Computed values

With DFT (r2SCAN), we obtain for a neutral missing niobium atom (site 1 of 2) in Nb5MoSn2 (P-4m2) (32 atoms per supercell) a mean outward NN displacement Δr around the defect of 0.010 Å and a maximum host-atom displacement Δr_max of 0.058 Å.
Calculations on neutral antisite sulfur on the mercury sublattice (site 2 of 2) in ordered Hg0.25Zn0.75S (Pm) (32 atoms per supercell) with DFT (r2SCAN) yield a mean outward NN displacement Δr around the defect of -0.015 Å and a maximum host-atom displacement Δr_max of 0.244 Å.
With DFT (PBEsol), we obtain for a neutral missing palladium atom in Pd4Ni5 (I4/mmm) (27 atoms per supercell) a mean outward NN displacement Δr around the defect of -0.047 Å and a maximum host-atom displacement Δr_max of 0.142 Å.
Calculations on a neutral missing calcium atom (site 3 of 6) in SrCa3Zn (Cm) (30 atoms per supercell) with DFT (r2SCAN) yield a mean outward NN displacement Δr around the defect of 0.304 Å and a maximum host-atom displacement Δr_max of 0.312 Å.
Calculations on neutral antisite tungsten on the manganese sublattice (site 1 of 4) in ordered W0.75Mo0.25Mn2 (P3m1) (36 atoms per supercell) with DFT (r2SCAN) yield a mean outward NN displacement Δr around the defect of 0.079 Å and a maximum host-atom displacement Δr_max of 0.081 Å.
With DFT (r2SCAN), we obtain for neutral antisite aluminum on the niobium sublattice in SrNbIr2Al (I-4m2) (25 atoms per supercell) a mean outward NN displacement Δr around the defect of 0.012 Å and a maximum host-atom displacement Δr_max of 0.041 Å.
Calculations on a neutral missing nickel atom in CaNi4Al8 (C2/m) (26 atoms per supercell) with DFT (r2SCAN) yield a mean outward NN displacement Δr around the defect of 0.006 Å and a maximum host-atom displacement Δr_max of 0.059 Å.
Calculations on a neutral missing lithium atom in KLi2F3 (I4/mmm) (54 atoms per supercell) with DFT (r2SCAN) yield a mean outward NN displacement Δr around the defect of 0.150 Å and a maximum host-atom displacement Δr_max of 0.397 Å.
Calculations on a neutral missing gold atom in TiPtAuCu (I-4m2) (32 atoms per supercell) with DFT (r2SCAN) yield a mean outward NN displacement Δr around the defect of -0.070 Å and a maximum host-atom displacement Δr_max of 0.159 Å.
Calculations on a neutral missing germanium atom (site 2 of 3) in ordered Sn0.5Ge0.5 (P-6m2) (36 atoms per supercell) with DFT (r2SCAN) (remark: doubtful: the cell may not be fully relaxed) yield a mean outward NN displacement Δr around the defect of -0.508 Å and a maximum host-atom displacement Δr_max of 1.169 Å.
Calculations on a neutral missing cobalt atom (site 1 of 3) in NbWMoCo5 (Amm2) (32 atoms per supercell) with DFT (PBEsol) yield a mean outward NN displacement Δr around the defect of -0.096 Å and a maximum host-atom displacement Δr_max of 1.155 Å.
Calculations on a neutral missing tin atom (next to 3 Ge and 1 Sn) in Sn3Ge7Si2 (C2) (36 atoms per supercell) with DFT (r2SCAN) yield a mean outward NN displacement Δr around the defect of -0.352 Å and a maximum host-atom displacement Δr_max of 0.737 Å.
With DFT (r2SCAN), we obtain for neutral antisite antimony on the scandium sublattice (next to 6 Sb) in Sc3Sb2S (P-3m1) (24 atoms per supercell) a mean outward NN displacement Δr around the defect of 0.043 Å and a maximum host-atom displacement Δr_max of 0.106 Å.
With DFT (r2SCAN), we obtain for a neutral Sb vacancy in BaZnBiSb (C2/m) (32-atom cell) a mean outward NN displacement Δr around the defect of -0.359 Å and a maximum host-atom displacement Δr_max of 0.406 Å.
Calculations on a neutral missing selenium atom in Ba3Cu2Fe2O5Se2 (I4/mmm) (28 atoms per supercell) with DFT (PBEsol) (remark: not the ground state) yield a mean outward NN displacement Δr around the defect of -0.213 Å and a maximum host-atom displacement Δr_max of 0.223 Å.
Calculations on neutral antisite molybdenum on the selenium sublattice (site 2 of 3) in WMoSSe3 (Pmm2) (48 atoms per supercell) with r²SCAN+rVV10 yield a mean outward NN displacement Δr around the defect of -0.046 Å and a maximum host-atom displacement Δr_max of 0.113 Å.